Calculated properties

Compound; Symmetry; Case; Theory; Remark; Result
Rh4Co; C2/m; -; DFT-r2SCAN; -; net moment 0.57 μB per atom
BaIrPtGa2; P4/nmm; -; r2SCAN-L; -; density of states within about 0.2 eV of the Fermi level 0.446 states/eV per atom
CuGaSe2; I-42m; -; DFT-HSE06; -; "shear modulus (Hill average) 9.25 GPa; Young's modulus (Hill average) 25.20 GPa; elastic constant C11 69.66 GPa; elastic constant C12 56.15 GPa; elastic constant C13 16.18 GPa; elastic constant C33 24.07 GPa"
NbRhSi; Pnma; neutral silicon on the rhodium site (SiRh), 24-atom cell, from the pure elements; DFT-PBEsol; -; defect formation energy 1.70 eV
Zr2Ta2Rh; I4/mmm; -; r2SCAN+D3(BJ)+SOC; -; volume 18.4 Å³ per atom
GaAl3P2As2; Amm2; -; DFT-r2SCAN; -; energy of formation -0.63 eV per atom
Fe2Pt2Ni3; I4/mmm; -; PET-OMat-S (machine-learned potential); -; volume 12.6 Å³ per atom
CuAsSe2; Pnma; sheet, 1 layer; optB86b-vdW; doubtful: it includes the strain energy of another functional's geometry; energy of formation 0.04 eV per atom